DFT results

We ran r2SCAN+rVV10 on Ga/F co-substituted polar orthorhombic ZrO₂, Ga at 6.25% of the cation sublattice and F at 3.12% of the anion sublattice (stress-free, one quasi-random Zr30Ga2O62F2 cell) and found that its density is 5.989 g/cm³ and its effective polar phonon frequency is 299 cm-1.
We ran r2SCAN+rVV10 on a 6-atom Mo cluster on bare β-Si₃N₄(0001) (lowest heaped or upright form) (remark: an atom lies within the surface; the program warned about an electronic state; the surface is metastable, as it has a lower form) and found that its shortest Mo-Mo distance within the cluster is 2.16 Å, its shortest distance to a surface N atom is 2.03 Å, its net Bader charge on the cluster is 3.73 e, its net Hirshfeld spin moment on the cluster is 2.1 μB and its adhesion energy against the free cluster frozen in this shape (positive if bound) is 18.33 eV.
We ran r²SCAN on B-doped Si (Fd-3m, 2.3×10²⁰ cm⁻³, 0.463 at.% substitutional B) (periodic array of neutral dopants, at the undoped r2SCAN lattice, site symmetry -43m) (remark: not checked against measurements) and found that its mean nearest-neighbor distance of B is 2.085 Å, its displacement of B from the lattice site is 0.00 Å and its mean nearest-neighbor distance of the replaced atom in the undoped host is 2.357 Å.
We ran GGA-PBEsol on La/F co-substituted polar orthorhombic HfO₂, La at 3.12% of the cation sublattice and F at 1.56% of the anion sublattice (stress-free, one quasi-random Hf31LaO63F cell, lowest unconstrained path found for polarization reversal in 32 formula units) (remark: not checked against measurements) and found that its switching barrier is 59.5 meV per formula unit.